Calculated properties

According to vdW-DF-cx, As4Mo3Ta in Cmc2_1, #36 (+4.5% shear deformation between [001] and [010]) has an average DOS within approximately ±0.4 eV of the Fermi level of 0.594 states/eV per atom.
According to DFT (LDA), Na9Sn4 in Cmcm (+3% biaxial strain in the (001) plane) has an average DOS within approximately ±0.4 eV of the Fermi level of 0.288 states/eV per atom.
According to WC, Fe2MnNi9 in P4/mmm, #123 (+2.25% (001) biaxial strain) has an average DOS within approximately ±0.4 eV of the Fermi level of 0.848 states/eV per atom, a spin polarization near the Fermi level of -34.28 % and a highest spin magnetic moment among all atomic sites of 3.221 μB.
At the DFT-PBE level, Co2Si-type GeNi2 (under biaxial strain of +1% in the (100) plane, other dimensions fixed) shows an average DOS within approximately ±0.4 eV of the Fermi level of 0.513 states/eV per atom, a total energy per atom referenced to zero strain of 2.883 meV atom⁻¹ and an average of the two in-plane principal stresses (tension taken as positive) of 3.867 GPa.
At the DFT-PBEsol level, Co6GeSi5 in Pmm2 (-2.25% uniaxial strain along [001], other dimensions held) shows an average DOS within approximately ±0.4 eV of the Fermi level of 0.691 states/eV per atom, a spin polarization near the Fermi level of -5.53 %, a highest spin magnetic moment among all atomic sites of 0.418 μB, a total energy per atom referenced to zero strain of 7.607 meV atom⁻¹ and a uniaxial stress (tension positive) of -10.08 GPa.
According to DFT-PBE, CNNbW in P3m1, #156 has an average DOS within approximately ±0.4 eV of the Fermi level of 0.407 states/eV per atom.
At the DFT (LDA) level, TiSn2PtS8 in P2/m (-2.25% uniaxial strain along [100]) shows an average DOS within approximately ±0.4 eV of the Fermi level of 0.183 states/eV per atom.
At the PBE+D2 level, C4Ge3Si7 in R3m, #160 (P = 3 GPa) shows an average DOS within approximately ±0.4 eV of the Fermi level of 0.237 states/eV per atom.
According to PBEsol+SOC, Co6In3LiSb3 in P-6m2, #187 has an average DOS within approximately ±0.4 eV of the Fermi level of 0.841 states/eV per atom.
According to optB88-vdW, HfSeTe in P-3m1, #164 (+0.75% shear deformation between [1-100] and [11-20]) has an average DOS within approximately ±0.4 eV of the Fermi level of 0.172 states/eV per atom, a total energy per atom referenced to zero strain of 0.205 meV atom⁻¹ and a shear stress component of 0.285 GPa.
At the DFT-r2SCAN level, vaesite (NiS2) shows an average DOS within approximately ±0.4 eV of the Fermi level of 0.739 states/eV per atom.
At the DFT-PBE level, Hf2TiVO8 in C2/m (remark: doubtful) shows an average DOS within approximately ±0.4 eV of the Fermi level of 0.245 states/eV per atom and a spin polarization near the Fermi level of 97.90 %.